We ran PBEsol (partly with r²SCAN force constants) + T-matrix and Boltzmann transport on Na on Si's site in 4H-SiC (P63mc) (4H polytype, quasi-cubic (k) Si site, charge -3, no free-carrier scattering, averaged over directions) (remark: the same calculation in r2SCAN missed its lab check on dopants that give free carriers; the defect's scattering is probably a little low; from a small supercell, whose images affect the defect strongly) and found that its lattice thermal conductivity at room temperature for a defect concentration of 1 × 10¹⁷ cm⁻³ is 424 W m⁻¹ K⁻¹, its κ<sub>ph</sub> (T = 300 K, n<sub>def</sub> = 1 × 10¹⁸ cm⁻³) is 415 W m⁻¹ K⁻¹, its 300 K lattice thermal conductivity at a defect density of 1E19 cm-3 is 355 W m⁻¹ K⁻¹, its κ<sub>ph</sub> (T = 300 K, N<sub>def</sub> = 1 × 10²⁰ cm⁻³) is 211 W m⁻¹ K⁻¹ and its κ<sub>lat</sub>(300 K) at a defect concentration of 1×10²¹ cm⁻³ is 90.7 W m⁻¹ K⁻¹.